amorphous InGaZnO4 of low density (5.24 g/cm³), H atom (neighbours Zn at 1.62 Å (which has 4 O), In at 2.23 Å (4 O); nearest O at 2.76 and 2.97 Å) at an O vacancy holding one H (charge 0; as H on metal; the missing O was bonded to 1 In, 1 Ga and 1 Zn; nearest metals Zn at 1.9 Å, In at 2.3 Å, Ga at 3.2 Å, In at 3.7 Å and In at 3.8 Å) | LAK on r2SCAN geometries (remark: a learned potential made the glass; it may ionize in a larger cell; this form is never the stable one in HSE06) | N_s↑ − N_s↓ in the atom's PAW sphere: 0.007 electrons
Al/Ni-terminated Cmmm Ni5Al3(110) with a flat, clean surface, primitive surface cell, with the a axis shorter than b | r2SCAN + Boltzmann transport (remark: this method missed its lab check on pure metals) | degree of diffuse electron scattering, 1 - p (0 when purely specular): 0.915 | Δρ·d per surface, thick-film limit, averaged over current directions: 21.87 μΩ cm nm | dρ/d(1/t) per surface in the thick-film limit, J ∥ [001]: 16.07 μΩ cm nm | dρ/d(1/t) per surface in the thick-film limit, J ∥ [11̄0]: 27.78 μΩ cm nm | drift-momentum loss fraction 1 − p on electron scattering, as calculated before relaxation (specular = 0): 0.895 | (ρ − ρ_bulk)·d per surface of a thick film in the fully diffuse limit: 23.91 μΩ cm nm
adsorbed Ti(CH₃)Cl₃ on Si–Ti-terminated C54-TiSi₂(131) (lattice constants ordered a < b < c) | rev-vdW-DF2 (remark: this method missed its lab check; some starts fell apart, so it may be short-lived) | surface binding energy of the adsorbate, E_b (negative if bound): -3.15 eV | formation energy referenced to solid Ti and gas-phase CH₄, HCl and H₂: -6.08 eV
amorphous mixed oxide of indium, gallium and zinc in the atomic proportions 1:4:1, Ga atom (bonded to 5 O at 1.87 to 2.11 Å), pristine, quenched model 2 | LAK on r2SCAN geometries (remark: such values missed their lab check; a learned potential made the glass) | ⁷¹Ga quadrupolar coupling constant C_Q: -14.5 MHz
aqueous-phase reaction of HF₂⁻ with GeH(GeH₃)F-GeH₃ (Ge cluster model) that breaks the Ge-Ge bond, 3 added explicit waters, c(etchant) = 1 mol/L, along the associative path | ωB97M-V/SMD//B3LYP-D4 (remark: this method missed its lab check; ωB97M-V's barriers for Ge and SiGe are far above those from measured etch rates) | in vacuo electronic energy contribution to the free energy of activation at 25 °C: 62.1 kJ/mol | continuum solvation contribution to the Gibbs energy of activation at 25 °C: 38.8 kJ/mol | ΔZPE‡ at 25 °C: -9.5 kJ/mol | thermal enthalpy part of the Gibbs energy barrier at 25 °C: 4.3 kJ/mol | entropy term (-TΔS) of the free energy barrier at 25 °C: 41.8 kJ/mol
P63mc 4H-SiC with 1.56% substitution of C by N (7.6×10²⁰ cm⁻³), ordered array of neutral impurities on quasi-cubic (k) sites, 4 nearest-neighbor Si, pure host's r2SCAN lattice, local symmetry 3m, spin-orbit coupling neglected | DFT (r2SCAN) (remark: not checked against measurements; another form is close in energy, and other methods may prefer it) | rms electron–defect scattering matrix element of the dopant multiplied by supercell volume Ω, for q = 1.18 Å⁻¹ at 0.00 eV from the conduction band edge: 100 eV Å³
clean TiN(100) surface, O atom (bonded to H and O, and to Ti of the surface) of intact adsorbed H2O2, θ = 0.86 nm⁻² | PBEsol ΔSCF on r2SCAN+rVV10 geometries (remark: its lab check passed, but had no case like this; at best metastable, as a reacted form is lower) | O 1s binding energy (referenced to the Fermi level, calibrated to one measured line): 533.49 eV
dissociation of an isolated In(allyl) molecule into atomic indium and an allyl radical | r2SCAN-D4//ωB97X-D3(BJ) (remark: not checked against measurements; a structure keeps a stray imaginary mode) | BDE at 0 K: 1.81 eV
2H-aluminum nitride, H interstitial next to a substitutional Zr impurity at the Al site, energetically preferred configuration in each charge state | hybrid DFT (HSE06) (remark: the pair may not be bound; not checked against measurements) | ε(2+/0) − E_v: 2.41 eV | ∂(ε(+2/0) − E_VBM)/∂P: 2 meV/GPa | pressure coefficient of the (+2/0) transition level relative to the conduction band, as depth below the CBM: 41 meV/GPa
a shorted capacitor of polar (Pca21) ZrO2 (001) between Ta(110) electrodes, 8 cation planes thick, bcc Ta strained to fit the film, abrupt single-domain model, polarization counted from cubic fluorite | r2SCAN+rVV10 (remark: not checked against measurements) | lower principal value of the electrode's lattice-mismatch strain when fitted to the film (positive if stretched): -3.6 % | upper principal value of the electrode's lattice-mismatch strain when fitted to the film (positive if stretched): -1.8 %
aqueous [SiO(C2H3NO2)(OH)2]²⁻, tetrahedral, singlet, ligand bound by 1 O on N; ligand, in any protonation state: acetohydroxamate | B3LYP-D4/C-PCM with 12 explicit outer waters | mean bond length from Si to the ligand's O on N: 1.679 Å | ⟨r(Si–O_oxo)⟩: 1.586 Å | average Si–O distance to the hydroxo ligands: 1.652 Å | number of hydrogen bonds donated to outer-sphere water molecules: 1 | number of solute–outer water hydrogen bonds with the solute as acceptor: 9
isolated neutral Zr–Xe diatomic system, lowest-energy electronic solution found, interaction potential in units of the bare nucleus–nucleus Coulomb energy | scalar-relativistic r2SCAN (remark: not checked against measurements; r2SCAN's free Zr atom has a configuration that isn't the lowest in CCSD(T)) | screening function φ(3 Å): -1.87e-07 | screening function φ(3.25 Å): -7.57e-06
amorphous Al₂O₃ film with Mo(110) top and bottom electrodes and 6.2 × 10¹⁴ cm⁻² of extra oxygen, O atom (bonded to 1 Al at 1.87 Å and 3 Mo at 2.06 to 2.29 Å; 2.9 Å from the defect's centre; 1.4 Å outside the electrode's outer plane) at interstitial H (1.1 Å outside the electrode's outer plane) in a stack | PBEsol ΔSCF on r2SCAN geometries (remark: atoms' shifts narrowly missed their lab check; one small model of the interface; the stack has a lower, rebuilt form; the oxide's binding energies are probably too high) | O 1s binding energy relative to the Fermi level, calibrated to one measured line: 531.04 eV
diamond-cubic Ge in Fd-3m, Mg on Ge's site, charge -2, no free-carrier scattering, 1e20 defects/cm³ | r2SCAN + T-matrix and Boltzmann transport (remark: this method missed its lab check on dopants that give free carriers) | 300 K lattice thermal conductivity with phonon MFPs boundary-limited to 20 nm: 6.77 W m-1 K-1 | 300 K lattice thermal conductivity with phonon MFPs boundary-limited to 100 nm: 12.7 W m-1 K-1 | 300 K lattice thermal conductivity with phonon MFPs boundary-limited to 1000 nm: 20.6 W m-1 K-1
gas-phase oxidative addition Ru(cymene) + SiH4 → RuH(cymene)(SiH3), cymene: p-cymene | ωB97X-D3(BJ) | r(Si···H) in the product (cleaved bond): 2.30 Å | Mayer bond index for the cleaved Si-H bond in the product: 0.14 | newly formed Ru–Si bond distance in the product: 2.18 Å | Mayer bond order (MBO) of the newly formed Ru–Si bond in the product: 1.21 | newly formed Ru–H bond distance in the product: 1.61 Å | Mayer bond order (MBO) of the newly formed Ru–H bond in the product: 0.80
In₄Sr in I4/mmm, #139, r2SCAN lattice parameters and atomic positions | hybrid DFT (HSE06) | ballistic-limit conductance per cross-sectional area, current crossing the (001) plane: 0.149 ×10¹⁵ S/m² | ballistic-limit conductance per cross-sectional area, current crossing the (100) plane: 0.313 ×10¹⁵ S/m² | ballistic-limit conductance per cross-sectional area, current crossing the (110) plane: 0.303 ×10¹⁵ S/m² | ballistic-limit conductance per cross-sectional area, current crossing the (101) plane: 0.295 ×10¹⁵ S/m² | ballistic-limit conductance per cross-sectional area, current crossing the (111) plane: 0.294 ×10¹⁵ S/m²
amorphous mixed oxide of indium, gallium and zinc in the atomic proportions 10:1:1, O atom (bonded to 4 In; 2.87 Å from the defect) at interstitial H (charge -1; as H on metal; nearest metals In at 1.8 Å, In at 2.1 Å, Ga at 2.9 Å, In at 3.6 Å and In at 3.7 Å) | DFT (r2SCAN) (remark: such values missed their lab check; a learned potential made the glass; usually not the lowest form at this charge; the sign means little, as η is near 1) | ¹⁷O C_Q: 2.15 MHz | quadrupolar asymmetry parameter η_Q: 0.99
aqueous Si(OH)₃-OPO(OH)₂ + OH⁻ reaction (Si–O cleavage, cluster model of phosphosilicate glass), 3 added explicit waters, c(etchant) = 1 mol/L, along the associative path | LC-ωPBE-D3(BJ)/SMD//B3LYP-D4 (remark: this method missed its lab check) | relative Gibbs energy of the pre-reactive complex (25 °C, separated reactants as zero): -89.9 kJ/mol | Gibbs energy of activation for TS1 measured from the separated reactants (Si-O formation and H transfer, 25 °C): -44.7 kJ/mol | Gibbs energy of the addition intermediate at 25 °C measured from the isolated reactants: -50.8 kJ/mol | free energy of the second transition state (Si–O bond breaking) relative to the isolated reactants at 25 °C: -46.2 kJ/mol | ΔG(separated reactants → product complex) at 25 °C: -81.3 kJ/mol
wurtzite ZnO in P63mc, Ga on Zn's site | hybrid DFT (HSE06) | shortest Ga–O bond length, q = +1: 1.87 Å | Ga off-site displacement, q = +1: 0.01 Å
amorphous Si₃N₄ film surface with NH₂ and NH site densities of 4.3 and 4.3 nm⁻², respectively, reaction N-H* + HfCl4 → N-HfCl3* + HCl at a full inhibitor layer of methanesulfonic acid (bound by MeSO3H + NH2* → CH3SO3* + NH3; 3.4 per nm²), 1.16 nm² supercell, gas pressure 10 Pa | transition-state theory on optB88-vdW//r2SCAN+rVV10 (remark: not checked against measurements; its edge-sharing tetrahedra may be unusually reactive; one patch of a glass that a learned potential made; the slab has a lower form; with estimated vibrations) | log10 of the forward rate constant from the adsorbed state (s⁻¹) at 250 °C: -9.6
solid Al(iPr-guan)2H, molecular crystal, space group P21/c, 4 formula units per primitive cell | rev-vdW-DF2 | average Al-N bond distance: 1.990 Å | closest intermolecular H···H contact: 2.11 Å | smallest intermolecular C–H separation: 2.77 Å | closest intermolecular C···C contact: 3.51 Å | smallest intermolecular Al–C separation: 4.17 Å
gaseous GaMe(NMe3), name: methyl(trimethylamine)gallium | binary-encounter-Bethe (BEB) theory on Hartree-Fock orbitals with an ωB97M-V threshold (remark: not checked against measurements) | σ_max (total electron-impact ionization): 17.2 Å² | incident electron energy at maximum ionization cross section: 72 eV
amorphous mixed oxide of indium, gallium and zinc in the atomic proportions 1:3:2, O atom (of a hydroxyl; neighbours Ga at 1.89 Å (which has 5 O), Ga at 1.94 Å (5 O); H at 0.987 Å; 0.99 Å from the defect) at an O vacancy holding two H (charge +2; as one H on metal and a hydroxyl; the missing O was bonded to 1 Ga and 3 Zn; nearest metals Ga at 1.7 Å, Zn at 2.1 Å, Zn at 2.2 Å, Zn at 2.7 Å and Ga at 3.0 Å) | LAK ΔSCF on r2SCAN geometries (remark: a learned potential made the glass; includes a lasting rearrangement of the glass; without the cell's charged background, about 0.2 eV higher per unit of positive charge) | O 1s binding energy relative to the average for oxygen in the defect-free film: 1.21 eV
the gas-phase dissociative electron attachment e⁻ + ZnHEt → ZnEt + H⁻ | B2GP-PLYP-D3(BJ)//ωB97X-D3(BJ) (remark: not checked against measurements) | minimum energy thermochemically required for the reaction at 0 K: 2.70 eV
gas-phase dissociation WO2(NEtMe)2⁻ → WO(NEtMe)2 + O⁻ | ωB97M-V//ωB97X-D3(BJ) (remark: not checked against measurements) | E_diss at 0 K: 6.19 eV
Si(110) with a monolayer of H (one on each outermost Si atom), etch step (*Si)(*SiH)2SiH + HF(g) → (*Si)(*SiH)SiHF + *SiH2 (HF breaking the Si-Si chain bond), lateral cell size: 1.25 nm² | r2SCAN+rVV10 (remark: its k-points omit Γ, so the gap may be too wide) | position of the slab's highest filled level prior to reaction, with the vacuum level set to zero: -5.31 eV | vacuum-referenced lowest unoccupied eigenvalue of the slab prior to the step: -3.23 eV
reaction RuBr₄(g) + e⁻ → RuBr₃⁺(g) + Br(g) + 2e⁻ | B2GP-PLYP-D3(BJ)//ωB97X-D3(BJ) (remark: not checked against measurements; a ground state's spin is unsure) | minimum energy thermochemically required for the reaction at 0 K: 11.26 eV
gas-phase dissociation Ru(iPrCp)2⁺ → Ru(iPrCp)⁺ + iPrCp | ωB97M-V//ωB97X-D3(BJ) (remark: not checked against measurements) | E_diss at 0 K: 4.59 eV
O at the Σ5 (210)[001] symmetric tilt grain boundary in bcc W, substituting for W 0.4 Å from the boundary plane, one solute atom per 0.90 nm² | DFT (r2SCAN) (remark: this method missed its lab check; the solute relaxes over 1 Å off that site) | segregation energy relative to an interstitial site in bulk W (negative = favorable segregation): -2.68 eV
HCOOH adsorbate on hydroxylated monoclinic HfO₂(1̄11) with surface densities of 2.3 nm⁻² terminal OH, 2.3 nm⁻² bridging OH and 2.3 nm⁻² H₂O, coverage 0.76 per nm², reacted: split into CHO2 (on Hf) and H (on O), 1 O-H bond opened | rev-vdW-DF2//r2SCAN+rVV10 (remark: not checked against measurements; other products may be lower) | reactive adsorption energy from the gas (negative if exothermic): -1.45 eV
densified amorphous SiO2, one triplet O2 molecule, at one cell's bottleneck, in a ring of 9 Si and 9 O atoms, centred 2.08 Å from the nearest atom of the undisturbed glass, closest contact O to O 2.34 Å | r2SCAN+rVV10 (remark: not checked against measurements; the glass is a bond-switching model; the search can miss sites where the gas takes an electron or reacts; a lower path may be missing) | percolation barrier for permeation through the glass, measured from the free gas: 1.50 eV | percolation barrier for diffusion through the glass, measured from the deepest site: 1.62 eV | zero-point vibrational energy correction to the permeation barrier height: 0.06 eV
Ga₂O₃ (amorphous), Ga atom (bonded to 5 O; 2.54 Å from the defect) at interstitial H (charge -1; as a hydroxyl; nearest metals Ga at 2.0 Å, Ga at 2.5 Å, Ga at 2.5 Å, Ga at 3.1 Å and Ga at 3.7 Å) | HSE06 on r2SCAN geometries (remark: such values missed their lab check; a learned potential made the glass; metals trap two of the electrons, and in HSE06 such forms are almost never as stable as charge +1) | ⁷¹Ga quadrupolar coupling constant C_Q: 20.0 MHz